Simulation summary

| compound | method | remark | result |
|---|---|---|---|
| interface between ReTi and a-ZrO2 | r²SCAN with HSE06 band edges | a learned potential made the glass; doubtful | hole barrier height 4.07 eV |
| R-3c alumina(0001)/P-3m1 CaZn2P2(0001) interface | r²SCAN+rVV10 | - | W_sep 1.21 J/m^2; shortest film–substrate distance 2.03 Å; interface dipole potential step ΔV -0.745 eV |
| Cmc21 molybdenum diphosphide (010)/P63mc aluminum nitride (10-10) interface | r²SCAN+rVV10 | this method failed a lab check: work of separation | W_sep 1.77 J/m^2 |
| R-3c Al2O3(0001) on Fm-3m Mg2Sn(111) | r²SCAN+rVV10 | - | W_sep 2.12 J/m^2; shortest film–substrate distance 2.22 Å; interface dipole potential step ΔV -0.668 eV |